Computed values

Mn₂Au₅ in C2/m, no. 12 was studied in phonons alone in PBEsol, with the spins held in order, at 300 K, where its phonon-limited mean free path of electrons at 300 K equals 17.2 nm and its phonon-limited resistivity at 300 K equals 11.39 μΩ cm.
Th2Zn17-type Sm₂Fe₁₅Al₂ was studied in phonons alone in PBEsol, with the spins held in order, at 300 K (remark: relaxed again to a volume 10% smaller than its try's), where its phonon-limited mean free path of electrons at 300 K equals 2.3 nm and its phonon-limited resistivity at 300 K equals 89.60 μΩ cm.
FeIr₅ in Cmmm, no. 65 was studied in phonons alone in PBEsol, with the spins held in order, at 300 K, where its phonon-limited mean free path of electrons at 300 K equals 4.5 nm and its phonon-limited resistivity at 300 K equals 18.53 μΩ cm.
Within phonons alone in PBEsol, with the spins held in order, at 300 K, Fe3Co7 in C2/m is found to have a phonon-limited mean free path of electrons at 300 K of 46.7 nm and a phonon-limited resistivity at 300 K of 3.38 μΩ cm.
Within phonons alone in PBEsol, with the spins held in order, at 300 K, cubic Laves phase HfFe₂ is found to have a phonon-limited mean free path of electrons at 300 K of 6.0 nm and a phonon-limited resistivity at 300 K of 19.90 μΩ cm.
Fe5Ir3 in Cmmm was studied in phonons alone in PBEsol, with the spins held in order, at 300 K, where its phonon-limited mean free path of electrons at 300 K equals 5.1 nm and its phonon-limited resistivity at 300 K equals 24.98 μΩ cm.
Within phonons alone in PBEsol, with the spins held in order, at 300 K, diiron silicide in P-3m1, no. 164 is found to have a phonon-limited mean free path of electrons at 300 K of 8.3 nm and a phonon-limited resistivity at 300 K of 25.22 μΩ cm.
Within phonons alone in PBEsol, with the spins held in order, at 300 K, Tl₂Mn₃Te₆ in C2/m, no. 12 is found to have a phonon-limited mean free path of electrons at 300 K of 4.29 nm and a phonon-limited resistivity at 300 K of 99.95 μΩ cm.
Within phonons alone in PBEsol, with the spins held in order, at 300 K, Heusler Co₂MnSi is found to have a phonon-limited mean free path of electrons at 300 K of 12.8 nm and a phonon-limited resistivity at 300 K of 10.57 μΩ cm. Experiment gives Co2MnSi (Fm-3m) a resistivity of 21.7 μΩ cm (full-Heusler, 300 K, given as conductivity).